First-principles data

- TiGeO₃ (#148): a photovoltaic cell's simulation (drift-diffusion, with HSE06's gap and AMSET on r2SCAN+U's bands) solar cell efficiency 6.85 %, FF under sunlight 81 %, short-circuit current per unit incident power under solar illumination 82 mA/W, Voc under sunlight 1.03 V
- chalcopyrite-type LiPN₂: a photovoltaic cell's simulation (drift-diffusion, with HSE06's gap and AMSET on r2SCAN's bands) solar cell efficiency 0 %
- Ba2BiTaO6 (C2/m), light: sun, lifetime: 1, gap: HSE06, bands: semilocal, hole mobility: 0.98: a photovoltaic cell's simulation (drift-diffusion from r2SCAN and HSE06, with an input set by hand) (remark: with an input set by hand) solar cell efficiency 2.31 %, Voc under sunlight 2.13 V, short-circuit current per unit incident power under solar illumination 15 mA/W, FF under sunlight 73 %
- GeAsSe (#52): a photovoltaic cell's simulation (drift-diffusion, with HSE06's gap and AMSET on r2SCAN's bands) solar cell efficiency 8.9 %, FF under sunlight 85 %, short-circuit current per unit incident power under solar illumination 73 mA/W, Voc under sunlight 1.43 V
- PbZrS₃ (#62): a photovoltaic cell's simulation (drift-diffusion, with HSE06's gap and AMSET on r2SCAN's bands) solar cell efficiency 9.44 %, FF under sunlight 77 %, short-circuit current per unit incident power under solar illumination 137 mA/W, Voc under sunlight 0.89 V
- BiSbSe3 (Pnma): a photovoltaic cell's simulation (drift-diffusion, with HSE06's gap and AMSET on r2SCAN's bands) solar cell efficiency 5.71 %, FF under sunlight 59 %, short-circuit current per unit incident power under solar illumination 350 mA/W, Voc under sunlight 0.28 V
- SbSe₂ (#12): a photovoltaic cell's simulation (drift-diffusion, with HSE06's gap and AMSET on r2SCAN's bands) solar cell efficiency 11.5 %, FF under sunlight 70 %, short-circuit current per unit incident power under solar illumination 335 mA/W, Voc under sunlight 0.49 V
- ordered InSb₀.₅P₀.₅ (#122): a photovoltaic cell's simulation (drift-diffusion, with HSE06's gap and AMSET on r2SCAN's bands) solar cell efficiency 4.5 %, FF under sunlight 52 %, short-circuit current per unit incident power under solar illumination 445 mA/W, Voc under sunlight 0.19 V